When Nb2PbBaO6 in P4/mmm, No. 123 (P4/mmm-ordered, unlike-pair fraction 67%) is calculated with SevenNet-0 (machine-learned potential), the energy relative to the Fm-3m order is 2.288 meV/atom.

We ran rigid-ion Morse (force field) on Ti2SrBaO6 in P4/mmm, No. 123 (P4/mmm-ordered, unlike-pair fraction 33%) and found that its energy relative to the Fm-3m order is -5.665 meV/atom.

When Ba2CuWO6 in P4/mmm (P4/mmm order with 67% unlike pairs) is calculated with PET-OMat-S (machine-learned potential), the energy relative to the Fm-3m order is 45.70 meV/atom.

We ran r²SCAN on BaCaTi2O6 in P4/mmm (P4/mmm order with 67% unlike pairs) and found that its energy relative to the Fm-3m order is -7.950 meV/atom.

When Ga2PdLi in Pm-3m, No. 221 is calculated with AM05 (remark: doubtful: it includes the strain energy of another functional's geometry), the energy relative to the Fm-3m order is 67.52 meV/atom.

When BiTlCs2Br6 in P4/mmm, No. 123 (P4/mmm-ordered, unlike-pair fraction 33%) is calculated with PET-OMAD-S (machine-learned potential), the energy relative to the Fm-3m order is 64.54 meV/atom.

When AgYCs2Cl6 in P4/mmm, No. 123 (P4/mmm-ordered, unlike-pair fraction 33%) is calculated with GGA-PBE (remark: doubtful: it includes the strain energy of another functional's geometry), the energy relative to the Fm-3m order is 42.03 meV/atom.

When SnAuNi2 in P42/mmc, No. 131 is calculated with DFT-LDA (remark: doubtful: it includes the strain energy of another functional's geometry), the energy relative to the Fm-3m order is 72.37 meV/atom.